formula	symmetry	case	method	remark	result
beta-Ga2O3	C2/m	Li on Ga's site next to a vacancy of O, on the Ga site with 6 O neighbours at a mean 2.00 Å and the O site with 3 Ga neighbours at a mean 1.87 Å, net spin 1 μB at charge -1 and 0 μB at charge -2, in a metastable form at charge -1	hybrid DFT (HSE06)	one charge is never the lowest (negative U); the host also self-traps holes; from an extrapolated curve; such barriers missed their lab check, and real ones can be far lower	classical capture barrier from the configuration-coordinate curves (hole capture at charge -2) 0.54 eV
cubic InP	F-43m	tantalum incorporated on the indium sublattice, net spin moment: 1 μB for charge +1, 2 μB for charge 0	HISS	from an extrapolated curve; such barriers missed their lab check, and real ones can be far lower	classical capture barrier from the configuration-coordinate curves (hole capture at charge 0) 1.46 eV
wurtzite AlN	P63mc	interstitial Al, net spin 1 μB at charge 0 and 0 μB at charge -1, in a metastable form at charge -1	HISS	such barriers missed their lab check, and real ones can be far lower	classical capture barrier from the configuration-coordinate curves (electron capture at charge 0) 0.00 eV; Marcus capture barrier (electron capture at charge 0) 0.01 eV
diamond cubic Si	Fd-3m	Zn on Si's site next to interstitial F, net spin 2 μB at charge +1 and 1 μB at charge 0	DFT (r2SCAN)	the spin is unsure; one charge would lose its carrier to a band; a real capture probably passes through an excited state; such barriers missed their lab check, and real ones can be far lower	classical capture barrier from the configuration-coordinate curves (hole capture at charge 0) 0.11 eV